DFT results

## lone Cs atom on a substrate-free h-BN monolayer with a four-atom hole left by taking out one N and its three nearest neighbours
rev-vdW-DF2 on r2SCAN+rVV10 geometries results
remark: the same calculation in r2SCAN+rVV10 missed its lab check
E_sheet + E_free atom − E_sheet+atom at the most stable site: 3.69 eV
E_TS − E_free atom for penetration through the sheet: -1.99 eV
energy of the lowest-energy site referenced to the adatom on the pristine sheet: -3.39 eV
energy at the top of the pass-through path measured from the adatom state on the pristine monolayer: -1.69 eV

## the aqueous cleavage of the Si-N bond of Si(OH)3-NHSiF3 (a cluster model of silicon nitride) by H3PO4, 3 further explicit waters, etchant at 1 mol/L, associative path
LC-ωPBE-D3(BJ)/SMD//B3LYP-D4 results
remark: this method missed its lab check
G(reactant complex) − G(separated reactants) at 25 °C: 21.6 kJ mol⁻¹
free energy of the Si–O bond-forming transition state TS1 relative to the isolated reactants at 25 °C: 41.5 kJ mol⁻¹
free energy of intermediate 1 (adduct) at 25 °C with respect to the separated reactants: 32.6 kJ mol⁻¹
Gibbs free energy of the second transition state (H transfer) relative to the separated reactants at 25 °C: 43.9 kJ mol⁻¹
Gibbs free energy change from the separated reactants to the second intermediate, an adduct, at 25 °C: 31.9 kJ mol⁻¹
ΔG(separated reactants → H-transfer TS3) at 25 °C: 65.1 kJ mol⁻¹

## layered hexagonal ZnO doped with 4.17 cat% Sr, held flat, stress-free, one quasi-random Zn46Sr2O48 cell
r²SCAN results
remark: not checked against measurements
E − E_wz: 126.5 meV per formula unit

## Si-Ge bond breaking by HF(aq) in SiGe modeled as a Si(GeH3)2(OH)-GeH3 cluster, 3 further explicit waters, etchant at 1 mol/L, associative path
LC-ωPBE-D3(BJ)/SMD//B3LYP-D4 results
remark: this method missed its lab check; the change with temperature is unreliable; ωB97M-V's barriers for Ge and SiGe are far above those from measured etch rates
log10 of the reaction rate per bond in 1/s from the Eyring equation at 80 °C with 1 M etchant: -2.3

## sphalerite-structure Zn0.67Mg0.33O:Be (8.33 at.% of cations), stress-free, one quasi-random Zn28Mg16Be4O48 cell
LDA results
remark: not checked against measurements
E − E_wz: 17.3 meV per formula unit

## gaseous HfCl3(SMe2), name: trichloro(dimethyl sulfide)hafnium
ωB97M-V//ωB97X-D3(BJ) results
remark: not checked against measurements
adiabatic ionization potential: 5.76 eV

## α-cristobalite SiO2(101) slab terminated by 4.9 single Si–OH groups per nm² of surface, etch step (*O)3SnF + HF(g) → (*O)2SnF2···*OH (HF adding across the Sn-O back bond; Sn in place of the reacting Si atom), 1.63 nm² cell
RPBE//r2SCAN+rVV10 results
remark: not checked against measurements; a lower adsorbed state, with the proton already passed, may exist
initial-state adsorption energy E_ad (negative for binding): -0.11 eV

## the gas-phase reaction HN(CH3)2 + cyclo[NHSiH2NHSiH2] → CH3N(CH3)SiH2NHSiH2NH2, second reactant: a molecular model of a silazane ring of two Si; surface modeled: silicon nitride
transition-state theory with Eckart tunneling on PW6B95-D3(BJ)//ωB97X-D3(BJ) results
remark: not checked against measurements; a structure keeps a stray imaginary mode
log10 rate constant (cm3 molecule-1 s-1, 100 °C, high-P limit): -20.7
log10 rate constant (cm3 molecule-1 s-1, 200 °C, high-P limit): -19.4
log10 rate constant (cm3 molecule-1 s-1, 300 °C, high-P limit): -18.5
log10 rate constant (cm3 molecule-1 s-1, 400 °C, high-P limit): -17.8

## the gas-phase silylation SiH3I + SiH4 → Si2H6 + HI
PW6B95-D3(BJ)//ωB97X-D3(BJ) results
remark: not checked against measurements
activation enthalpy at 298 K relative to the separated reactants on the singlet surface: 202.7 kJ mol⁻¹

## amorphous 3:2:1 indium-gallium-zinc oxide, O atom (bonded to 3 In and 1 Ga; 3.71 Å from the defect) at an O vacancy holding one H (charge -1; as H on metal; the missing O was bonded to 2 In and 2 Ga; nearest metals In at 2.0 Å, In at 2.3 Å, Ga at 2.3 Å, Ga at 2.3 Å and In at 2.9 Å)
r²SCAN results
remark: such values missed their lab check; a learned potential made the glass; it may ionize in a larger cell; metals trap two of the electrons, and in HSE06 such forms are almost never as stable as charge +1
¹⁷O quadrupolar coupling constant C_Q: 3.82 MHz
asymmetry parameter η of the electric field gradient tensor: 0.71

## the gas-phase dissociative electron attachment e⁻ + MoF2(OH) → MoF(OH)⁻ + F
r2SCAN-D4//ωB97X-D3(BJ) results
remark: not checked against measurements; a ground state's spin is unsure
thermochemical threshold at 0 K: 4.64 eV

## an O vacancy near the interface of amorphous HfO2 on amorphous In2O3, 1.3 Å into the amorphous In2O3 from interface 1, total charge +1, reaction: H in the O vacancy → the vacancy + H on a nearby anion
r²SCAN results
remark: one path at one site in one model; the products have a lower arrangement; only H's modes are counted; not checked against measurements
zero-point energy correction to the forward activation energy, with hydrogen: -0.062 eV
zero-point energy correction to the forward activation energy, with deuterium: -0.044 eV
zero-point correction to the reverse barrier with hydrogen: -0.176 eV
zero-point energy correction to the reverse barrier for deuterium: -0.125 eV
ZPE correction to ΔE_rxn with ordinary hydrogen (protium): 0.114 eV
difference in zero-point energy between products and reactants, with deuterium: 0.081 eV

## bare RuAl(110), surface Al atom (bonded to 6 Ru and 2 Al, and to Cl and Mo of the adsorbate; level with the adsorbate-free surface's top heavy atom) beside reacted MoCl5 (split into Cl4Mo (on Al and Ru) and Cl (on Al and Ru)), coverage 1.00 per nm²
r2SCAN+rVV10 results
remark: other products may be lower
shortest Al-Ru bond distance: 2.52 angstrom
maximum Al–Ru bond length: 2.65 angstrom
d_min(Al–Al): 2.92 angstrom
largest bonded Al–Al distance: 2.94 angstrom
surface–adsorbate Al–Cl bond length: 2.62 angstrom
surface–adsorbate Al–Mo bond length: 3.13 angstrom

## (001)-oriented LaNiO3/P4mm-BaTiO3/LaNiO3 heterostructure with NiO2-terminated electrodes under short-circuit boundary conditions, 17 cation planes thick, ending in BaO, cubic perovskite LaNiO3 strained to fit the film, abrupt single-domain model
r2SCAN+rVV10 results
remark: not checked against measurements
second in-plane principal strain ε_2 of the electrode lattice-matched to the film (tension positive): 4.5 %
higher principal misfit strain in the electrode fitted to the film (+ tensile, − compressive): 4.5 %

## amorphous ternary oxide containing indium and zinc in a mole ratio of 2 to 1, In atom (neighbours O at 2.07, 2.07, 2.20, 2.23, 2.35 and 2.38 Å; nearest metal Zn at 3.21 Å; 2.74 Å from the defect) at interstitial H (charge +1; as a hydroxyl; nearest metals In at 2.6 Å, Zn at 2.6 Å, In at 2.7 Å, In at 3.1 Å and In at 3.2 Å)
r²SCAN results
remark: such values missed their lab check, which had only other elements; a learned potential made the glass; includes a lasting rearrangement of the glass
C_Q (e²qQ/h) of ¹¹⁵In: -316 MHz
asymmetry parameter η of the electric field gradient tensor: 0.62

## cubic Y2O3 (Ia-3), vacancy of Y, in its lowest form at each charge
HSE06 results
remark: the supercell may bias an open shell's anisotropy; not checked against measurements
lowest (most negative or least positive) strain derivative of the formation energy among defect orientations, (001) biaxial tension, q = 0: -93 meV/%
biaxial strain coefficient of the defect formation energy ((001) plane, tensile positive), highest value over all orientations, charge state 0: 9 meV/%
strain derivative of the defect formation energy for uniaxial stress along [110] (tensile strain positive), charge state 0, minimum over defect orientations: -74 meV/%
rate of change of the formation energy with uniaxial-stress tensile strain along [110], q = 0, highest value over orientations: 81 meV/%

## the gas-phase ligand exchange RuF5 + AlH3 → RuHF4 + AlH2F
CCSD(T)//ωB97X-D3(BJ) results
remark: not checked against measurements
ΔH_rxn at 298 K: -291.1 kJ mol⁻¹

## the transition state of the gas-phase ligand exchange Ir(C2H4)2Cp + AlCl3 → Ir(C2H4)2Cl + AlCpCl2, singlet path, step 1 of 2
ωB97X-D3(BJ) results
imag. freq. (abs. value): 124 cm-1
Σq_Hirshfeld (atoms of reactant 1): 0.38 e

## a-Al2O3 (7.2 OH/nm²), surface Al atom (bonded to 5 O, and to I of the adsorbate; 2.0 Å below the adsorbate-free surface's top heavy atom) beside intact adsorbed HfI4, coverage 0.90 per nm²
r2SCAN ΔSCF on r2SCAN+rVV10 geometries results
remark: its lab check passed, but had no case like this; one small patch, and a learned potential made the glass; the surface is metastable, as it has a lower form; its calibration, in a metal, may not carry over; a bond of the surface opens
Al 2p3/2 core-electron binding energy (CEBE) from the adsorbate-free substrate's vacuum level on a scale anchored to one measured line: 79.59 eV

## diamond cubic Si (Fd-3m), Ag on Si's site, charge -2, spin 1/2, about C1 symmetry, nucleus: Si with 3 Si at 2.31 to 2.36 Å and 1 Ag at 2.40 Å, 3.79 Å from the atom with the most spin
r2SCAN on HSE06 geometries results
remark: the isotropic part lacks core polarization
Fermi-contact hyperfine coupling a for silicon-29: -91.1 MHz
A_dip(²⁹Si) (A∥ = A_iso + 2A_dip): -15.8 MHz

## 4H-SiC, B substitutional on C complexed with a F substitutional on C, 4H polytype, charge +2, Cs symmetry, local vibrational mode: the 2nd highest of 2, in a phonon gap
r²SCAN results
remark: its lab check passed, but had no case like this
wave number within the harmonic approximation: 711 cm-1
harmonic local-mode frequency with boron-10 substituted for the defect's boron-11 atom: 717 cm-1

## zinc-blende GeSi (F-43m, No. 216), Cd substitutional on Si
r2SCAN with HSE06 band edges results
remark: a charge may not be stable
(-/2-) level relative to the valence band maximum: 0.81 eV
(-/2-) level's depth below the conduction band minimum: 0.28 eV

## LaRhAs (I41md), r2SCAN structure
PBEsol results
ballistic conductance per unit area across the (001) plane: 0.263 ×10¹⁵ S/m²
ballistic conductance per unit area across the (100) plane: 0.334 ×10¹⁵ S/m²
ballistic conductance per unit area across the (110) plane: 0.394 ×10¹⁵ S/m²
ballistic conductance per unit area across the (101) plane: 0.340 ×10¹⁵ S/m²
ballistic conductance per unit area across the (111) plane: 0.391 ×10¹⁵ S/m²

## first intermediate on the Si–N cleavage pathway for H2F3⁻ attack on the SiN_x model cluster Si(NH2)3-N(SiH3)2 in water, 3 further explicit waters, etchant at 1 mol/L, associative path; at this point: adduct
ωB97M-V/SMD//B3LYP-D4 results
Wiberg bond order between the central Si and the leaving N: 0.65
partial charge on the central Si from IAO population analysis: 1.74 e
IAO charge q(N) of the leaving atom: -1.34 e
Wiberg bond order of the new Si–F bond: 0.45